PET-MAD-S 1.6 (machine-learned potential) run on Cu3 In1 O7 Sr2 (#47) finished: atomic volume = 12.2 Å³ per atom
GGA-PBEsol run on tin monosulfide (SnS), ultrathin sheet (remark: doubtful) finished: electron band mass = 0.15 mₑ
GGA-PBEsol run on Fe1 La2 O6 Sc1 (#123), 3 GPa finished: atomic volume = 11.8 Å³ per atom
DFT-LDA run on wurtzite zinc oxide (#186), sheared by +3% between the [11-20] and [0001] axes finished: ΔE vs. the undeformed cell = 1.191 meV atom⁻¹, shear stress = 1.127 GPa